| Crystal | System | Functional | Remark | Result |
|---|---|---|---|---|
| amorphous InGaZnO_x (In/Ga/Zn molar ratio 1/4/1) | 48 Ga atoms, non-defective cell, melt-quench realization 2 | DFT (r2SCAN) | not checked against measurements; a learned potential made the glass | mean Ga 1s core-level binding-energy shift in the initial-state approximation for the 28 sites bonded to 4 O, with respect to the mean of all Ga sites 0.01 eV; mean Ga 1s core-level binding-energy shift in the initial-state approximation for the 16 sites bonded to 5 O, with respect to the mean of all Ga sites 0.04 eV; mean Ga 1s core-level binding-energy shift in the initial-state approximation for the 4 sites bonded to 6 O, with respect to the mean of all Ga sites -0.23 eV |
| amorphous InGaZnO4 of low density (5.53 g/cm³) | 24 Ga atoms, defect-free, quenched sample 8 | DFT (r2SCAN) | not checked against measurements; a learned potential made the glass | mean Ga 1s core-level binding-energy shift in the initial-state approximation for the 20 sites bonded to 4 O, with respect to the mean of all Ga sites -0.02 eV; mean Ga 1s core-level binding-energy shift in the initial-state approximation for the 4 sites bonded to 5 O, with respect to the mean of all Ga sites 0.11 eV |